First-principles data

ωB97X-D3(BJ) gives gaseous GeCl3(acac)⁻ (doublet, anion of: (acetylacetonato)trichlorogermane) a minimum bond angle θ(Cl–Ge–O) of 86 degrees, a widest Cl–Ge–O angle of 176 degrees and an O-Ge-O bond angle of 94 degrees.